Calculated properties

collision-limit rate theory on ωB97M-V//ωB97X-D3(BJ) run on gas-phase ligand exchange InCp + AlCl3 → InCl + AlCpCl2 (remark: not checked against measurements; no saddle was found, and the real rate may be far lower; one step's saddle wasn't found in DFT) finished: log10 of an upper bound on the rate constant in cm³ molecule⁻¹ s⁻¹ (100 °C, high-pressure limit) = -12.0, log10 of an upper bound on the rate constant in cm³ molecule⁻¹ s⁻¹ (200 °C, high-pressure limit) = -11.4, log10 of an upper bound on the rate constant in cm³ molecule⁻¹ s⁻¹ (300 °C, high-pressure limit) = -10.9, log10 of an upper bound on the rate constant in cm³ molecule⁻¹ s⁻¹ (400 °C, high-pressure limit) = -10.6